Simulation summary

1. ZnTe, Zr substituting for Zn (Zr_Zn): DFT-HSE06 r_min(Zr–Te), charge state q = +2 2.73 angstrom, Zr off-site displacement, q = +2 0.13 angstrom, r_min(Zr–Te), charge state q = +1 2.78 angstrom, Zr off-site displacement, q = +1 0.12 angstrom, r_min(Zr–Zn), charge state q = 0 2.90 angstrom, Zr off-site displacement, q = 0 2.42 angstrom
2. zirconium atom replacing molybdenum in a free-standing 2H-MoTe2 monolayer: DFT-HSE06 (remark: such sites, shapes and spins missed their lab check) separation between the Zr atom and its closest neighbour, Te, for q = +1 2.84 angstrom, net atomic charge of Zr from Bader analysis, charge state +1 1.63 e, separation between the Zr atom and its closest neighbour, Te, for q = 0 2.83 angstrom, net atomic charge of Zr from Bader analysis, charge state 0 1.62 e, N_↑ − N_↓ (q = -1) 1 μB, separation between the Zr atom and its closest neighbour, Te, for q = -1 2.81 angstrom
3. rhombohedral GeTe, Zr substituting for Ge (Zr_Ge): DD-RSH-CAM (remark: this charge state isn't settled) r_min(Zr–Te), charge state q = +2 2.92 angstrom, Zr off-site displacement, q = +2 0.41 angstrom, r_min(Zr–Te), charge state q = 0 2.75 angstrom, Zr off-site displacement, q = 0 2.78 angstrom